DFT results

[r2SCAN+rVV10] bare MgO(100), etch step SF4(g) → F (on 1 Mg) + SF3 (on 2 Mg and 1 O), with the surface's Mg-O parted (SF4 breaking its S-F bond), 1.41 nm² cell (remark: the saddle covers only a later part of the step): scissile F–S bond length in the transition structure = 2.57 Å